Calculated properties

1. MgZrH₆ (space group R3̄m, #166): PBE (remark: doubtful: the k-mesh, or the interpolation on it, may be too coarse) DOS near E_F (about ±0.2 eV) 0.043 states/eV per atom
2. MoAs (space group I4₁md, #109): LDA (VWN) DOS near E_F (about ±0.2 eV) 0.709 states/eV per atom, mean Fermi velocity ⟨v_F⟩ 3.442 10⁵ m/s
3. W₂IrNi (space group Pmm2, #25), lattice parameters set to W₂IrPt values: PBEsol DOS near E_F (about ±0.2 eV) 0.752 states/eV per atom, mean Fermi velocity ⟨v_F⟩ 3.856 10⁵ m/s
4. MnFe2Ni3 (space group C2/m), -3% uniaxial strain along [100]: PBEsol DOS near E_F (about ±0.2 eV) 1.395 states/eV per atom, spin polarization near the Fermi level 3.61 %, largest single-site spin moment (m_max) 2.065 μ_B, energy relative to the unstrained structure 5.821 meV atom⁻¹, uniaxial stress σ (positive in tension) -5.705 GPa
5. PbSi₄ (space group Cm, #8), lattice parameters set to SnSi₄ values: PBEsol DOS near E_F (about ±0.2 eV) 0.146 states/eV per atom
6. Ti₃MoSi₃Ge (space group Pmm2, #25): r2SCAN DOS near E_F (about ±0.2 eV) 0.496 states/eV per atom
7. Pt₃PdGeSi₃ (space group Pm, #6), under uniaxial strain of +1% in the [010] direction: PBEsol DOS near E_F (about ±0.2 eV) 0.240 states/eV per atom, energy relative to the unstrained structure 0.599 meV atom⁻¹, uniaxial stress σ (positive in tension) 1.320 GPa
8. TlGaBi₂ (space group P4/mmm, #123), under uniaxial strain of +0.8% in the [100] direction: PBEsol DOS near E_F (about ±0.2 eV) 0.455 states/eV per atom, energy relative to the unstrained structure -0.149 meV atom⁻¹, uniaxial stress σ (positive in tension) -0.146 GPa
9. MnSi₂ (space group I4/mmm, #139): LDA DOS near E_F (about ±0.2 eV) 0.356 states/eV per atom, mean Fermi velocity ⟨v_F⟩ 3.774 10⁵ m/s, spin polarization near the Fermi level 49.58 %, largest single-site spin moment (m_max) 0.892 μ_B, E − E(I4/mcm) -46.17 meV atom⁻¹, G_H 135.1 GPa
10. Ge7C (space group P3m1): PBEsol DOS near E_F (about ±0.2 eV) 0.077 states/eV per atom, G_H 49.10 GPa, aggregate Young's modulus Y (VRH) 121.7 GPa, C11 138.8 GPa, C12 51.07 GPa, C13 33.60 GPa
11. NbBGe₂ (space group P3m1, #156), lattice parameters set to VBGe₂ values: r2SCAN DOS near E_F (about ±0.2 eV) 0.052 states/eV per atom
12. PtCuSn₂ (space group P3̄m1, #164), under biaxial strain of +1.6% in the (0001) plane, other dimensions fixed: PBEsol DOS near E_F (about ±0.2 eV) 0.400 states/eV per atom, mean Fermi velocity ⟨v_F⟩ 8.633 10⁵ m/s, average in-plane stress (tensile positive) 3.584 GPa
13. TaSn₂S₃Se₃ (space group P3m1, #156), lattice parameters set to VSn₂S₃Se₃ values: r2SCAN DOS near E_F (about ±0.2 eV) 0.228 states/eV per atom
14. SrZrCo4As4 (space group C2/m), spins ferromagnetic: PBE DOS near E_F (about ±0.2 eV) 0.526 states/eV per atom, spin polarization near the Fermi level -5.48 %, largest single-site spin moment (m_max) 0.685 μ_B
15. V₃InN₄ (space group Pm3̄m, #221): WC (remark: not the ground state) DOS near E_F (about ±0.2 eV) 0.756 states/eV per atom, spin polarization near the Fermi level 60.11 %, largest single-site spin moment (m_max) 1.040 μ_B
16. Ti₉Nb (space group P6̄m2, #187), uniaxial ε_[0001] = +3%, ε_⊥ = 0: PBEsol DOS near E_F (about ±0.2 eV) 1.272 states/eV per atom, energy relative to the unstrained structure 7.894 meV atom⁻¹, uniaxial stress σ (positive in tension) 5.912 GPa
17. HgSnN₂ (space group R3m, #160), under uniaxial strain of -1.2% in the [112̄0] direction: revPBE DOS near E_F (about ±0.2 eV) 0.243 states/eV per atom, mean Fermi velocity ⟨v_F⟩ 1.894 10⁵ m/s, energy relative to the unstrained structure 0.452 meV atom⁻¹, uniaxial stress σ (positive in tension) -0.735 GPa
18. Pb4GeSn3 (space group P2), +1% uniaxial strain along [001]: LAK DOS near E_F (about ±0.2 eV) 0.141 states/eV per atom
19. PtPdGeSi (space group Pm, #6), under uniaxial strain of -2% in the [100] direction: LDA DOS near E_F (about ±0.2 eV) 0.248 states/eV per atom
20. AuAg2In (space group Fm-3m), at 3 GPa: PBE DOS near E_F (about ±0.2 eV) 0.271 states/eV per atom, mean Fermi velocity ⟨v_F⟩ 13.18 10⁵ m/s
21. Co₅Pt₂Cu (space group P3m1, #156), under biaxial strain of +1.5% in the (0001) plane, other dimensions fixed: r2SCAN DOS near E_F (about ±0.2 eV) 0.824 states/eV per atom, spin polarization near the Fermi level -64.69 %, largest single-site spin moment (m_max) 2.089 μ_B
22. rocksalt VC (space group Fm3̄m, #225): PBEsol DOS near E_F (about ±0.2 eV) 0.552 states/eV per atom, mean Fermi velocity ⟨v_F⟩ 4.753 10⁵ m/s
23. CuIn₂ (space group Amm2, #38), at 1.5 GPa: PBEsol DOS near E_F (about ±0.2 eV) 0.381 states/eV per atom
24. Ta₃NbC₄ (space group C2/m, #12), under uniaxial strain of +0.5% in the [001] direction: r2SCAN DOS near E_F (about ±0.2 eV) 0.322 states/eV per atom, energy relative to the unstrained structure 0.421 meV atom⁻¹, uniaxial stress σ (positive in tension) 2.488 GPa
25. NbMoS₄ (space group P6̄m2, #187): rVV10 DOS near E_F (about ±0.2 eV) 0.462 states/eV per atom, G_H 28.30 GPa, aggregate Young's modulus Y (VRH) 72.58 GPa, C11 183.0 GPa, C12 59.58 GPa, C13 11.67 GPa
26. Au₃CuSn₄ (space group P2/m, #10), (010) in-plane biaxial strain of -1.6%: PBE DOS near E_F (about ±0.2 eV) 0.345 states/eV per atom, energy relative to the unstrained structure 3.596 meV atom⁻¹, average in-plane stress (tensile positive) -1.615 GPa
27. Sr₂HfRuO₆ (space group I4/m, #87): r2SCAN DOS near E_F (about ±0.2 eV) 0.268 states/eV per atom, spin polarization near the Fermi level -100 %, largest single-site spin moment (m_max) 1.122 μ_B
28. Sn (space group Fm-3m): LDA DOS near E_F (about ±0.2 eV) 0.515 states/eV per atom, mean Fermi velocity ⟨v_F⟩ 15.25 10⁵ m/s, C11 58.33 GPa, C12 59.85 GPa, C44 17.79 GPa
29. FeNiB (space group Ima2, #46), under uniaxial strain of +2.4% in the [010] direction: WC DOS near E_F (about ±0.2 eV) 0.797 states/eV per atom, spin polarization near the Fermi level -33.37 %, largest single-site spin moment (m_max) 1.849 μ_B
30. ZrWS₄ (space group P6̄m2, #187), (0001) in-plane biaxial strain of +1%: PBEsol (remark: doubtful: the average over energy may be far from the value at the Fermi level itself, and can even change the other way) DOS near E_F (about ±0.2 eV) 0.195 states/eV per atom
31. SrCaRu₂O₆ (space group Imm2, #44), under uniaxial strain of -0.75% in the [100] direction: PBEsol DOS near E_F (about ±0.2 eV) 0.539 states/eV per atom, spin polarization near the Fermi level -23.63 %, largest single-site spin moment (m_max) 0.955 μ_B, energy relative to the unstrained structure 0.415 meV atom⁻¹, uniaxial stress σ (positive in tension) -1.434 GPa
32. CuHgO₂ (space group P3m1, #156): PBE+D3(BJ) DOS near E_F (about ±0.2 eV) 0.833 states/eV per atom, mean Fermi velocity ⟨v_F⟩ 1.823 10⁵ m/s